Relaxed structures from a DFT study of interstitial N near the interface of SiO2 on Si3N4

They can include metastable forms and reference structures, such as a clean host or a free molecule. Learned potentials proposed many of the starting structures, and made any amorphous part.

A periodic cell (H11N81O75Si97), relaxed in r2SCAN:
264
Lattice="11.3 0 0 0 11.3 0 0.0291 0.0511 25.4063" pbc="T T T"
O 6.294 10.125 0.142
Si 6.858 8.6 0.233
O 8.982 5.885 0.33
N 1.762 6.408 0.324
Si 3.197 9.711 0.297
O 10.505 10.559 0.313
N 10.708 7.842 0.438
Si 9.622 2.226 0.645
O 11.09 2.9 0.832
N 4.171 8.353 0.834
Si 1.173 1.989 0.933
O 4.975 5.935 0.856
N 1.665 9.232 0.875
Si 6.103 4.803 1.119
N 3.767 11.128 1.088
N 8.317 3.08 1.295
Si 3.478 3.805 1.328
Si 5.504 10.903 1.28
Si 9.995 6.581 1.39
N 6.271 1.028 1.623
O 2.544 2.513 1.623
N 9.275 0.85 1.828
N 5.085 3.506 1.765
N 6.632 7.955 1.844
Si 10.636 11.11 1.864
N 11.192 5.479 2.003
Si 1.522 6.097 1.954
Si 7.787 1.575 2.077
N 0.687 0.885 2.163
N 2.717 4.938 2.349
Si 5.031 8.407 2.381
N 7.118 5.266 2.462
Si 1.309 9.17 2.574
Si 5.533 2.144 2.74
Si 8.048 3.867 2.801
N 5.204 10.048 2.806
N 9.161 7.073 2.925
H 10.275 9.051 2.937
N 10.993 9.767 2.866
Si 3.753 11.01 2.886
Si 7.41 6.915 2.957
N 1.488 7.519 3.071
N 7.097 2.523 3.431
Si 10.991 4.605 3.462
H 3.674 6.854 3.504
N 2.384 10.165 3.524
N 4.313 1.259 3.641
N 4.439 7.476 3.722
Si 0.736 1.682 3.793
N 0.892 3.419 3.754
N 9.494 3.848 3.756
Si 2.397 4.238 3.873
H 9.724 1.714 4.059
N 10.515 1.257 4.483
Si 9.7 6.727 4.568
N 6.879 7.321 4.623
N 11.195 5.986 4.662
Si 1.375 6.919 4.728
N 2.451 5.671 4.751
N 1.978 1.135 4.899
N 3.44 3.52 5.032
Si 3.545 1.854 5.12
Si 1.922 10.712 5.116
Si 5.28 7.187 5.189
H 7.451 2.401 5.299
N 8.532 5.543 5.251
Si 9.077 3.96 5.471
N 0.38 10.411 5.756
Si 10.358 0.332 5.862
N 9.317 7.802 5.894
N 8.124 2.666 6.028
Si 3.325 4.992 5.992
Si 7.844 6.854 5.991
N 4.894 5.66 6.063
N 1.883 7.717 6.219
N 3.124 10.163 6.255
H 10.96 4.876 6.372
H 5.615 10.672 6.448
N 9.005 10.694 6.379
N 5.112 8.268 6.583
N 4.232 1.534 6.693
N 10.266 4.189 6.655
Si 3.391 8.542 6.802
Si 9.379 9.09 6.982
Si 4.343 11.134 6.998
N 10.821 0.876 7.403
N 2.276 5.207 7.401
Si 5.833 5.276 7.476
N 7.043 6.569 7.454
Si 0.439 10.662 7.458
Si 7.536 2.479 7.636
N 6.129 3.553 7.679
Si 1.831 6.848 7.776
N 7.777 9.169 7.846
Si 6.384 8.156 7.913
Si 8.085 10.91 7.859
N 6.882 0.857 7.978
Si 4.728 2.556 8.094
N 10.839 9.333 8.085
N 1.692 0.211 8.265
N 0.623 3.158 8.34
Si 10.29 3.779 8.295
N 3.184 7.743 8.346
Si 0.583 1.486 8.565
N 8.975 2.71 8.636
Si 2.005 4.085 8.659
N 4.29 10.848 8.724
N 3.316 3.101 8.885
N 4.92 5.566 8.873
N 0.639 7.051 9.034
Si 5.73 0.373 9.278
N 8.952 11.234 9.329
Si 4.312 7.043 9.469
N 5.639 8.167 9.497
Si 0.345 8.707 9.476
Si 2.699 11.005 9.542
N 10.259 4.918 9.559
H 5.253 4.999 9.646
N 5.183 1.884 9.703
Si 9.491 1.523 9.819
H 9.354 5.076 9.982
N 1.797 9.617 10.071
N 11.2 1.372 10.179
N 1.728 4.853 10.167
Si 0.278 5.787 10.212
Si 3.671 2.326 10.44
N 6.516 10.653 10.362
N 2.576 1.008 10.729
Si 8.091 11.183 10.809
Si 5.876 9.143 10.895
N 3.849 6.516 11.042
H 8.871 7.246 11.011
N 11.002 8.838 11.08
N 8.54 1.557 11.223
Si 2.947 5.022 11.358
Si 0.866 1.161 11.669
N 3.791 3.538 11.673
Si 1.266 9.354 11.699
N 11.172 6.311 11.815
Si 10.02 7.638 11.841
N 4.462 9.162 11.94
O 7.01 8.675 11.988
N 8.671 10.647 12.335
Si 3.777 7.62 12.359
O 1.199 2.593 12.52
N 2.071 8.029 12.521
N 1.16 10.876 12.578
Si 9.064 0.997 12.77
O 2.205 5.397 12.757
O 5.753 4.713 12.875
Si 1.151 6.605 12.936
N 10.733 1.173 13.035
Si 7.401 9.845 13.091
N 6.074 10.999 13.104
Si 4.608 3.576 13.241
N 9.648 8.136 13.426
Si 4.621 10.157 13.388
O 5.383 2.217 13.643
H 10.257 8.898 13.715
O 3.302 11.015 13.73
N 4.667 6.976 13.757
O 7.994 1.504 13.893
Si 6.058 5.919 13.908
O 7.494 6.712 13.922
Si 0.365 2.337 13.957
Si 6.43 1.078 14.072
Si 1.777 10.758 14.314
O 3.631 3.965 14.493
O 0.731 6.719 14.492
Si 8.442 7.868 14.612
O 1.182 9.272 14.711
N 7.569 9.357 14.729
N 4.866 9.404 14.935
O 1.659 2.386 14.977
O 10.504 2.854 15.001
O 6.183 5.089 15.297
Si 4.452 7.794 15.274
Si 1.368 7.846 15.482
O 6.263 0.423 15.552
Si 6.272 10.073 15.705
Si 2.675 3.455 15.752
O 2.935 7.591 15.751
O 9.13 7.626 16.044
O 1.633 4.571 16.442
O 5.476 7.236 16.408
O 11.14 0.673 16.46
Si 10.388 2.115 16.49
Si 1.42 0.236 16.608
Si 6.231 5.819 16.735
O 10.314 5.461 16.84
O 8.865 1.861 16.931
O 3.663 2.864 16.863
O 0.657 7.775 16.927
O 7.713 5.998 17.341
Si 9.225 6.572 17.282
O 6.202 9.811 17.286
O 1.675 10.083 17.312
Si 0.289 4.613 17.407
O 2.152 1.237 17.583
O 11.089 3.085 17.566
O 5.436 4.888 17.73
Si 0.99 8.874 18.101
O 4.396 0.315 18.154
Si 3.647 1.825 18.246
O 7.008 0.683 18.385
Si 8.124 1.814 18.376
Si 5.808 10.922 18.442
O 7.524 3.296 18.646
O 9.562 7.232 18.743
O 10.883 9.429 18.68
Si 6.004 3.853 18.848
O 5.052 2.605 18.867
O 0.488 5.227 18.888
O 1.956 8.217 19.222
O 9.16 1.348 19.541
Si 9.777 8.634 19.557
O 8.342 9.345 19.706
O 2.953 2.075 19.771
O 5.869 10.114 19.873
O 6.038 4.841 20.143
O 3.76 6.461 20.204
Si 0.504 5.064 20.501
Si 2.445 7.366 20.52
O 1.461 3.842 20.792
Si 7.195 9.828 20.764
Si 2.836 3.051 21.026
Si 4.822 5.478 20.985
O 1.192 6.448 21.029
Si 8.986 0.925 21.096
O 10.425 8.653 21.062
O 10.401 4.657 21.271
O 3.965 4.171 21.442
O 7.685 11.265 21.387
O 10.237 11.307 21.553
O 2.883 8.379 21.725
O 8.932 2.354 21.88
O 6.983 8.663 21.907
O 5.578 6.382 22.108
Si 10.773 9.884 22.088
O 1.065 10.149 22.298
O 2.538 2.283 22.441
Si 9.925 3.541 22.39
Si 6.656 7.345 22.833
Si 2.159 9.148 22.936
O 11.206 2.734 22.952
O 7.985 6.472 23.241
Si 1.427 2.868 23.453
O 10.095 9.433 23.489
O 1.567 4.539 23.631
O 9.179 4.252 23.661
O 1.251 8.099 23.79
O 3.663 6.517 24.023
O 3.176 9.795 24.052
Si 8.257 5.353 24.403
N 6.072 7.765 24.405
Si 2.541 5.444 24.553
H 9.463 1.763 24.698
O 1.571 1.897 24.772
O 6.868 4.765 25.053
Si 9.948 9.24 25.075
O 3.398 4.225 25.192
Si 4.676 7.144 25.155
Si 1.062 7.947 25.377
O 8.433 8.86 25.37

A periodic cell (H22N163O150Si194, charge +3), relaxed in HSE06:
529
Lattice="11.3 11.3 0 -11.3 11.3 0 0.0291 0.0511 25.4063" pbc="T T T"
O -4.993 10.143 0.142
O 6.313 10.138 0.123
Si 6.879 8.619 0.231
N 1.804 6.483 0.343
Si -4.432 8.623 0.257
Si -8.075 9.734 0.315
Si 3.226 9.732 0.293
O 10.505 10.583 0.33
N 1.804 17.776 0.347
O -2.304 5.929 0.39
O -0.804 10.592 0.356
O -2.297 17.213 0.358
N -0.57 19.167 0.435
N -0.571 7.881 0.451
Si -1.641 2.26 0.694
Si -1.652 13.548 0.712
O 5.005 5.918 0.788
N -7.102 8.374 0.825
N 4.202 8.369 0.798
O 4.985 17.226 0.814
N 1.687 9.278 0.873
N 1.686 20.568 0.882
O -0.193 2.956 0.953
O -0.204 14.25 0.952
Si 1.173 2.026 1.069
N 3.793 11.145 1.075
N -7.513 11.151 1.093
Si 1.168 13.331 1.069
Si -5.164 16.092 1.08
Si 6.127 16.114 1.101
N -2.979 3.102 1.281
Si 3.492 3.837 1.325
Si -5.781 10.913 1.286
Si 5.527 10.911 1.266
N -2.993 14.39 1.291
Si 3.492 15.141 1.327
Si -1.282 6.633 1.423
Si -1.278 17.91 1.402
N -5.021 12.338 1.628
N 6.287 12.338 1.602
O -8.729 13.85 1.692
O 2.57 13.852 1.687
N -6.201 14.814 1.726
N 5.1 14.819 1.728
N -4.671 7.965 1.843
N 6.641 7.961 1.818
N 9.287 12.182 1.83
Si -0.664 11.133 1.908
Si 10.637 11.13 1.885
N -2.015 12.184 1.877
N -0.083 5.524 2.003
Si 1.537 6.141 1.961
N -0.08 16.808 1.994
Si 1.538 17.441 1.968
Si -3.516 12.897 2.086
Si 7.794 12.9 2.06
N 0.698 0.881 2.217
N 0.688 12.195 2.234
N 2.728 4.973 2.333
N 2.733 16.278 2.34
N -4.18 5.291 2.445
Si -6.261 8.425 2.384
Si 5.046 8.417 2.354
N -4.176 16.577 2.422
Si 1.324 9.201 2.57
Si 1.316 20.493 2.578
Si -5.771 13.46 2.725
Si 5.539 13.457 2.705
Si -3.251 3.898 2.786
N -6.083 10.064 2.806
N 5.22 10.054 2.785
Si -3.251 15.191 2.799
N -2.137 7.128 2.911
N -0.291 9.783 2.887
Si -7.531 11.025 2.884
Si 3.776 11.02 2.865
Si -3.891 18.214 2.933
N -2.137 18.387 2.897
H -1.014 20.358 2.949
N -0.303 21.075 2.86
Si -3.891 6.933 2.963
H -1.001 9.061 2.955
N 1.493 7.552 3.067
N 1.487 18.843 3.09
Si -0.307 4.629 3.449
H 3.651 6.864 3.431
N 7.094 13.846 3.396
N -4.214 13.851 3.419
Si -0.298 15.903 3.437
N -8.899 10.181 3.512
N 2.405 10.189 3.512
H 3.643 18.192 3.49
N -6.982 12.57 3.639
N 4.33 12.56 3.613
N 0.883 3.429 3.738
N -1.8 3.871 3.725
N -6.887 7.504 3.708
N 4.416 7.478 3.663
N 0.905 14.724 3.739
N -1.783 15.125 3.718
Si 0.725 1.695 3.82
Si 2.388 4.238 3.836
Si 0.729 13.003 3.838
Si 2.404 15.541 3.841
H -1.561 1.866 4.096
H -1.573 13.042 4.085
N -0.815 1.283 4.441
Si -1.624 6.744 4.54
N -0.788 12.595 4.527
Si -1.628 17.972 4.521
N -0.125 6.01 4.643
N 6.84 7.332 4.57
N -4.455 7.399 4.593
N -0.118 17.269 4.637
N 2.42 5.666 4.72
Si 1.356 6.922 4.7
Si 1.357 18.201 4.728
N 2.425 16.949 4.751
N -9.332 12.435 4.905
N 1.991 12.453 4.902
N 3.429 3.522 4.995
N 3.481 14.828 4.965
N -2.831 5.585 5.134
Si 5.249 7.184 5.126
Si -9.386 10.708 5.091
Si 1.92 10.732 5.089
Si -7.772 13.16 5.101
Si 3.557 13.168 5.068
H 7.466 13.766 5.133
N -2.832 16.798 5.126
Si -6.037 7.23 5.166
H -3.869 13.742 5.185
Si -2.246 4.04 5.431
Si -2.227 15.263 5.436
Si 10.316 11.585 5.749
N 0.351 21.696 5.666
N 0.392 10.449 5.759
N -2.021 19.021 5.837
Si 3.298 4.983 5.949
Si -3.489 6.877 5.931
N -2.01 7.819 5.859
Si -0.946 11.634 5.871
N 8.104 14.011 5.903
Si -3.501 18.092 5.903
N 4.851 5.667 6.024
N -3.231 13.984 5.957
Si 3.346 16.269 5.952
N 4.88 16.994 6.027
H 5.584 10.704 6.121
N 1.866 7.704 6.189
N 8.971 10.626 6.216
N 1.886 18.948 6.239
N -8.229 10.118 6.251
N 3.064 10.158 6.265
N -2.33 10.733 6.349
H -0.351 16.175 6.304
H -0.421 4.991 6.354
H -5.744 10.681 6.439
N 5.069 8.28 6.504
N -1.096 4.288 6.63
N -6.211 8.291 6.575
N 4.215 12.833 6.648
N -1.037 15.493 6.611
N -7.138 12.827 6.695
Si -7.929 8.499 6.812
Si 3.363 8.523 6.762
Si 4.379 11.119 6.833
Si -1.966 9.118 6.915
Si -1.971 20.335 6.853
Si -7.03 11.121 6.971
N -0.575 0.826 7.309
N 2.264 5.172 7.363
N -4.271 6.573 7.407
N -0.467 12.143 7.423
N 2.356 16.379 7.412
Si -5.526 16.559 7.424
Si 5.825 16.583 7.409
N -4.301 17.822 7.374
Si 0.364 21.918 7.369
Si 0.481 10.669 7.463
Si -3.857 13.79 7.528
Si 7.494 13.781 7.47
N 6.086 14.852 7.548
N -5.26 14.834 7.644
Si 1.827 6.798 7.707
N 7.712 9.132 7.685
Si 8.029 10.854 7.658
Si 6.342 8.114 7.765
N -3.572 9.182 7.777
Si -3.307 10.913 7.791
N 6.861 12.127 7.774
Si 1.885 18.024 7.752
Si -4.948 8.149 7.86
N -4.509 12.175 7.945
N -0.521 20.549 7.929
N -0.487 9.33 7.978
Si 4.723 13.848 8.025
N -9.671 11.498 8.141
Si -6.654 13.848 8.086
Si -1.053 3.786 8.219
Si -1.014 15.079 8.227
N 0.575 3.148 8.288
N 3.169 7.693 8.295
N 3.206 18.94 8.337
Si 0.531 1.482 8.394
N 1.702 11.542 8.419
N 0.603 14.424 8.393
N -2.376 2.7 8.47
N 4.379 10.788 8.543
N -2.391 14.048 8.496
Si 1.935 4.074 8.622
Si 0.55 12.778 8.574
N -7.1 10.841 8.704
Si 2.023 15.282 8.684
N 4.882 5.518 8.854
N 0.582 6.966 8.919
N -8.061 14.399 8.886
N 4.958 16.801 8.862
N 0.631 18.219 8.942
N 3.288 14.211 8.968
N 8.883 11.115 9.137
Si 5.774 11.676 9.098
Si -5.675 11.687 9.234
Si 0.283 8.609 9.283
N -2.445 11.227 9.265
Si 0.265 19.871 9.27
Si 4.291 7.008 9.399
N 5.646 8.092 9.371
Si -8.716 10.964 9.432
Si 4.343 18.28 9.443
N -5.658 8.135 9.481
Si 2.87 10.831 9.466
Si 9.411 12.722 9.511
N -1.102 4.866 9.556
Si -2.005 12.856 9.633
N 5.359 13.219 9.58
N -1.054 16.141 9.569
H -6.044 16.257 9.609
H 5.411 16.291 9.612
N -6.244 13.171 9.72
N -0.225 1.244 9.95
N 1.793 9.493 9.892
H -1.967 16.365 9.936
N 1.698 20.83 9.858
H -1.982 4.904 10.048
N -0.302 12.622 10.13
N 1.676 4.868 10.151
Si 0.208 5.763 10.159
N 6.471 10.639 10.241
N 1.744 16.103 10.173
Si 0.28 17.013 10.186
N -4.89 10.669 10.317
Si -7.78 13.611 10.416
Si 3.904 13.518 10.45
Si 8.059 11.139 10.616
Si 5.825 9.126 10.675
Si -3.343 11.241 10.704
N -8.919 12.29 10.679
Si -5.464 9.146 10.848
N -0.413 8.769 10.862
N 3.431 11.837 10.911
N 8.435 12.822 10.906
N -0.397 19.952 10.859
N 3.824 6.574 11.03
H -2.536 7.144 10.962
N -3.023 12.969 11.005
N 3.897 17.762 11.039
H -2.521 18.335 11.055
Si 2.881 5.085 11.332
Si 2.963 16.293 11.334
Si 0.617 0.829 11.352
Si 1.138 9.266 11.428
Si 1.169 20.484 11.445
N 4.32 9.283 11.572
Si -0.104 12.009 11.636
Si -1.376 7.621 11.723
N 3.722 14.734 11.712
N -7.71 14.828 11.708
Si -1.311 18.816 11.743
N -0.178 6.333 11.78
N -0.129 17.523 11.827
O 6.819 8.727 11.94
N -6.861 9.158 11.915
O -4.288 8.803 11.954
Si 3.677 7.809 12.22
Si 4.187 10.895 12.218
Si -7.546 7.613 12.31
N -10.403 10.644 12.258
N 8.517 10.739 12.252
N 0.825 10.759 12.256
N -2.725 10.888 12.3
N 1.976 8.127 12.447
Si 9.003 12.455 12.439
N 2.028 19.283 12.388
N -0.595 1.531 12.583
Si -2.574 12.616 12.592
O 2.193 5.521 12.766
N -0.888 12.932 12.808
O 2.251 16.682 12.76
Si 1.075 6.681 12.893
Si 7.138 10.004 12.905
Si 1.158 17.877 12.92
Si -3.968 9.994 13.047
N 5.792 11.135 12.956
O 5.571 16.029 12.993
O -5.88 16.151 12.992
N -5.329 11.106 13.067
N -1.768 8.252 13.274
Si -6.77 10.218 13.321
Si -6.946 14.904 13.284
Si 4.435 14.895 13.314
N -1.689 19.478 13.294
H -1.207 9.069 13.486
O 3.146 10.958 13.499
O -8.113 11.093 13.524
O 7.889 12.996 13.533
H -1.113 20.291 13.485
O -6.122 13.59 13.671
O 5.226 13.557 13.72
N -6.674 7.045 13.76
N 4.652 7.322 13.753
Si -9.668 10.71 13.789
Si 1.56 10.763 13.808
Si 6.38 12.496 13.838
O -3.553 13.095 13.77
O -3.881 18.112 13.801
Si -5.309 5.981 13.938
Si 5.957 6.085 13.87
O -3.874 6.785 13.883
Si -5.043 12.479 14.044
Si 0.002 1.814 14.135
Si -0.052 13.237 14.249
O 1.057 14.393 14.187
O 0.989 3.079 14.265
O 0.63 6.928 14.449
Si -2.902 19.258 14.443
Si -2.942 7.99 14.509
O 0.809 18.137 14.496
O 3.408 3.836 14.621
N 7.411 9.461 14.595
O -10.426 11.842 14.616
O 0.78 11.889 14.614
O 3.46 15.097 14.636
N -3.811 9.481 14.681
O 1.366 9.458 14.712
O 1.421 20.686 14.655
N -6.528 9.532 14.907
O -1.223 1.944 15.169
Si -6.843 7.904 15.248
O -5.102 5.189 15.344
Si 4.274 7.649 15.346
O -1.142 13.561 15.348
O -5.205 16.674 15.315
Si 2.094 3.304 15.447
Si 1.267 8.027 15.445
O 6.493 11.913 15.403
Si 2.104 14.633 15.426
Si 1.475 19.29 15.45
O -5.095 11.834 15.534
N 4.207 9.619 15.662
Si -5.121 10.186 15.681
O 2.784 7.499 15.786
Si 6.922 10.462 15.84
O 2.991 18.901 15.822
O -2.207 7.797 15.932
O -2.311 19.145 15.939
N 3.987 10.642 15.96
O -8.957 13.193 16.246
O 2.296 13.202 16.23
O -5.728 7.413 16.338
O 1.409 4.377 16.489
O 5.377 7.44 16.486
O 1.359 15.671 16.462
Si -5.006 6.004 16.733
Si -1.156 1.922 16.777
O -0.941 17.121 16.827
Si -5.071 17.326 16.78
O -0.856 5.85 16.853
O 0.673 8.294 16.897
Si -1.157 13.341 16.943
O 0.774 19.526 16.878
Si -2.052 6.859 17.245
O 8.688 12.709 17.239
O -2.629 12.821 17.236
Si -2.085 18.173 17.24
O 0.039 0.992 17.292
O -5.223 9.951 17.287
O 6.461 10.107 17.311
O -0.92 3.38 17.373
Si 0.068 4.649 17.403
O -3.525 6.18 17.355
O -9.376 10.576 17.45
Si -9.654 12.198 17.38
Si 1.622 12.244 17.409
O 0.023 12.339 17.371
Si 0.078 16.014 17.447
O -3.597 17.549 17.364
O 1.873 10.606 17.475
O -0.86 14.727 17.671
O -5.898 16.37 17.711
O 5.446 16.437 17.753
Si 1.118 9.289 18.128
Si 1.205 20.546 18.09
O -6.671 14.064 18.375
O 4.743 14.073 18.355
Si -3.413 13.069 18.619
Si 8.003 13.153 18.642
O -4.086 14.543 18.618
O 7.321 14.613 18.571
O -1.699 18.888 18.636
O -1.684 7.582 18.654
Si -5.539 10.748 18.676
Si 5.91 10.851 18.748
O 4.418 11.451 18.699
O -9.086 12.863 18.739
O 2.303 12.872 18.724
Si 5.821 15.232 18.741
O -0.215 21.017 18.721
O -0.274 9.764 18.778
O -6.996 11.435 18.803
O -4.556 11.994 18.762
Si -5.566 15.181 18.753
O 0.422 4.971 18.92
O 6.819 12.124 18.903
O 0.522 16.479 18.906
Si 3.865 12.951 19.119
O 2.044 8.417 19.151
Si -7.526 12.926 19.156
O 2.085 19.7 19.179
Si -1.387 8.891 19.585
Si -1.325 20.191 19.559
O -2.801 9.615 19.81
O 8.561 9.634 19.786
O -2.324 12.792 19.76
O 9.089 12.866 19.778
O -5.321 9.831 19.993
O 6.059 9.852 19.988
O 3.794 6.595 20.187
O 5.742 15.923 20.182
O -5.619 15.958 20.152
O 3.844 17.875 20.205
Si 0.674 4.949 20.512
Si 2.448 7.48 20.454
Si 0.731 16.29 20.505
Si 2.512 18.78 20.477
O 1.809 3.822 20.728
O -7.409 13.43 20.679
O 3.936 13.414 20.654
O 1.846 15.123 20.659
O 1.251 6.442 20.841
Si -3.981 9.855 20.913
Si 7.41 9.852 20.923
O 1.325 17.749 20.93
Si 4.795 5.648 21.074
O -0.738 8.763 21.072
Si 4.836 16.92 21.086
O -0.696 20.069 21.051
O -0.683 4.549 21.342
Si -2.379 12.294 21.301
Si 8.991 12.312 21.309
O -0.637 15.843 21.301
Si 3.104 3.265 21.517
O 7.689 11.337 21.543
Si 3.118 14.548 21.484
O -3.685 11.335 21.554
O -1.105 11.366 21.637
O 10.258 11.373 21.627
O 2.811 8.466 21.691
O 2.882 19.769 21.711
O 5.771 6.571 21.942
O 3.978 15.842 21.943
O 3.957 4.575 21.952
O -5.507 6.527 21.987
O -4.045 8.706 22.044
O 7.304 8.696 22.03
O -2.352 13.72 22.066
O 8.948 13.71 22.112
Si -0.492 9.969 22.166
Si -0.441 21.267 22.155
O -10.166 10.267 22.368
O 1.087 10.275 22.373
Si -1.266 3.556 22.523
Si -1.252 14.85 22.477
O -8.645 13.775 22.822
O 2.636 13.753 22.775
Si -4.494 7.389 22.898
Si 6.808 7.381 22.877
O -0.015 2.682 23.022
Si -9.098 9.21 22.97
Si 2.158 9.215 22.962
O -0.013 13.975 23.002
O -3.212 6.473 23.289
O -3.228 17.743 23.255
O -1.184 9.47 23.527
O -1.157 20.762 23.501
Si 1.408 2.945 23.701
Si 1.41 14.238 23.681
O -1.947 15.629 23.713
O 1.463 15.916 23.739
O -1.962 4.332 23.756
O 1.448 4.624 23.754
O 1.258 8.151 23.792
O 1.284 19.453 23.793
O 3.678 6.543 24.003
O 3.21 9.824 24.045
O 3.683 17.844 24.015
O -8.069 9.827 24.068
N -5.187 7.774 24.413
N 6.117 7.773 24.387
Si -2.967 16.651 24.44
Si -2.973 5.374 24.47
Si 2.541 5.506 24.583
Si 2.544 16.803 24.582
H -1.724 1.815 24.733
H -1.739 13.092 24.755
O 1.519 1.885 24.918
O 1.52 13.195 24.915
O -4.384 4.778 25.042
O -4.374 16.051 25.019
Si 4.709 7.158 25.131
Si -1.345 9.274 25.117
Si -1.332 20.565 25.093
O 3.351 4.236 25.184
Si -6.598 7.165 25.152
O 3.353 15.534 25.185
O 8.449 8.875 25.336
Si 1.078 7.999 25.387
O -2.857 8.88 25.384
Si 1.085 19.294 25.385
